Calculated properties

Task: estimate the r2SCAN result for La₂AgZn₃ [Fmmm].
Answer: plasma frequency 3.54 eV, rms Fermi velocity 3.80 ×10⁵ m/s, resistivity times mean free path 16.5 ×10⁻¹⁶ Ω m², lowest plasma frequency 3.43 eV, highest plasma frequency 3.65 eV and resistivity times mean free path along best axis 14.2 ×10⁻¹⁶ Ω m²

Q: What does r2SCAN give for ScAu₈Ga₂ [P1̄]?
A: The plasma frequency is 4.33 eV, the rms Fermi velocity is 6.47 ×10⁵ m/s, the resistivity times mean free path is 18.3 ×10⁻¹⁶ Ω m², the lowest plasma frequency is 3.49 eV, the highest plasma frequency is 5.03 eV and the resistivity times mean free path along best axis is 14.1 ×10⁻¹⁶ Ω m².

Task: estimate the r2SCAN result for La₂Rh₂Zn [P4/mbm].
Answer: plasma frequency 2.85 eV, rms Fermi velocity 3.36 ×10⁵ m/s, resistivity times mean free path 21.5 ×10⁻¹⁶ Ω m², lowest plasma frequency 2.42 eV, highest plasma frequency 3.57 eV and resistivity times mean free path along best axis 13.8 ×10⁻¹⁶ Ω m²

Q: What does r²SCAN+rVV10 give for NbBS [R-3m]?
A: The plasma frequency is 2.79 eV, the rms Fermi velocity is 4.53 ×10⁵ m/s, the resistivity times mean free path is 34.1 ×10⁻¹⁶ Ω m², the lowest plasma frequency is 0.31 eV, the highest plasma frequency is 3.41 eV and the resistivity times mean free path along best axis is 22.8 ×10⁻¹⁶ Ω m².

Task: estimate the r2SCAN result for Zr₂Ni₄GaSb [P3̄m1].
Answer: plasma frequency 3.57 eV, rms Fermi velocity 3.69 ×10⁵ m/s, resistivity times mean free path 15.6 ×10⁻¹⁶ Ω m², lowest plasma frequency 1.82 eV, highest plasma frequency 4.18 eV and resistivity times mean free path along best axis 12.1 ×10⁻¹⁶ Ω m²

Task: estimate the r2SCAN result for Ti₈CN₇ [Fm3̄m].
Answer: plasma frequency 5.83 eV, rms Fermi velocity 5.70 ×10⁵ m/s and resistivity times mean free path 8.78 ×10⁻¹⁶ Ω m²

Q: What does r²SCAN+rVV10 give for Y₄Sb₂Te [I4̄2d]?
A: The plasma frequency is 1.88 eV, the rms Fermi velocity is 2.37 ×10⁵ m/s, the resistivity times mean free path is 34.2 ×10⁻¹⁶ Ω m², the lowest plasma frequency is 1.84 eV, the highest plasma frequency is 1.96 eV and the resistivity times mean free path along best axis is 31.7 ×10⁻¹⁶ Ω m².

Q: What does r2SCAN give for RhAg₄Zn₅ [P4/mmm]?
A: The plasma frequency is 6.91 eV, the rms Fermi velocity is 10.8 ×10⁵ m/s, the resistivity times mean free path is 11.6 ×10⁻¹⁶ Ω m², the lowest plasma frequency is 6.54 eV, the highest plasma frequency is 7.09 eV and the resistivity times mean free path along best axis is 10.7 ×10⁻¹⁶ Ω m².

Task: estimate the r2SCAN result for Mg2Zn15Al2 [R-3m].
Answer: plasma frequency 5.45 eV, rms Fermi velocity 8.24 ×10⁵ m/s, resistivity times mean free path 15.0 ×10⁻¹⁶ Ω m², lowest plasma frequency 5.40 eV, highest plasma frequency 5.47 eV and resistivity times mean free path along best axis 14.5 ×10⁻¹⁶ Ω m²

Q: What does r2SCAN give for Ca₆Pd₅ [Immm]?
A: The plasma frequency is 3.44 eV, the rms Fermi velocity is 5.65 ×10⁵ m/s, the resistivity times mean free path is 25.2 ×10⁻¹⁶ Ω m², the lowest plasma frequency is 3.31 eV, the highest plasma frequency is 3.55 eV and the resistivity times mean free path along best axis is 24.1 ×10⁻¹⁶ Ω m².

Task: estimate the r2SCAN result for Ti₄Mn₃Co [Pmmm].
Answer: plasma frequency 4.59 eV, rms Fermi velocity 3.76 ×10⁵ m/s, resistivity times mean free path 9.42 ×10⁻¹⁶ Ω m², lowest plasma frequency 4.07 eV, highest plasma frequency 4.85 eV and resistivity times mean free path along best axis 7.90 ×10⁻¹⁶ Ω m²

Q: What does r2SCAN give for Nb₅Pt₄Cu [P4/mmm]?
A: The plasma frequency is 5.82 eV, the rms Fermi velocity is 5.88 ×10⁵ m/s, the resistivity times mean free path is 9.46 ×10⁻¹⁶ Ω m², the lowest plasma frequency is 4.05 eV, the highest plasma frequency is 6.53 eV and the resistivity times mean free path along best axis is 7.74 ×10⁻¹⁶ Ω m².